Simulation summary

formula; symmetry; functional; Debye temperature from elastic wave velocities [K]
Pb₆SeS₅; P6̄2m; DFT (PBEsol); 202.2
In₂AlAs₂Sb; Cm; PET-OMAD-S (machine-learned potential); 240.1
YAuSi; Cmc2₁; DFT (PBEsol); 280.0
CrB4; Pnnm; DFT (PBEsol); 1336
HfZr₅Au₂N₂; I4/mmm; PET-OMat-S (machine-learned potential); 331.9
TiPtCoCu; P2₁/m; EAM (force field); 265.4
Sr₂HfZrO₆; P4/m; SevenNet-0 (machine-learned potential); 518.1
CaLa₂Ru; C2/m; DFT (PBEsol); 167.6
Mg₈AuAl₂; Immm; DFT (PBEsol); 278.7
PtAg₂Cu₃; Pmmm; DFT (PBEsol); 267.6
Hf₅ZrRu₆; Cmmm; DFT (PBEsol); 358.6
LaGa₃; C2/m; DFT (PBEsol); 326.2